First-principles data

## SrAg₂SnS₄ in #23
r2SCAN results
K/G: 2.73
longitudinal elastic wave velocity (v_l): 3.61 km s⁻¹
shear-wave speed c_s: 1.79 km s⁻¹
average sound velocity: 2.01 km s⁻¹
Debye temperature T_D: 207 K
minimum lattice thermal conductivity κ_min: 0.48 W/m·K

## La₂Mn₂Ge₂N in #12
r2SCAN results
remark: metallic, and in good metals electrons carry most of the heat
K/G: 1.54
longitudinal elastic wave velocity (v_l): 4.79 km s⁻¹
shear-wave speed c_s: 2.82 km s⁻¹
average sound velocity: 3.13 km s⁻¹
Debye temperature T_D: 346 K
minimum lattice thermal conductivity κ_min: 0.80 W/m·K